Computed values

## (1 0 1) NbRu3Ge2 surface in No. 123, 8.6 Å thick film
PBEsol results
surface energy: 2.27 J/m2

## (0 1 0) CuBSSe surface in No. 9, 7.2 Å thick film
HSE06 results
surface energy: 0.29 J/m2

## (10-10) HfTa2Nb2 surface in No. 166, 10.9 Å thick film
PBEsol results
surface energy: 2.56 J/m2

## (1 1 0) Ba3Mg4La surface in No. 123, 5.9 Å thick film
r2SCAN results
surface energy: 0.49 J/m2

## (1 1 0) Fe5O8 surface in No. 12, 4.8 Å thick film
r²SCAN+rVV10 results
remark: doubtful: it includes the strain energy of another functional's geometry
surface energy: 1.06 J/m2

## Ba6Sr8Ca in R-3, (10-11) surface, 8.6 Å film
PBEsol results
surface energy: 0.38 J/m2

## (1 0 0) NbSiC2 surface in No. 31, 6.3 Å thick film
PBEsol results
surface energy: 2.10 J/m2

## (1 1 0) MgY2Ag surface in No. 123, 13.0 Å thick film
PET-OMat-S (machine-learned potential) results
surface energy: 0.88 J/m2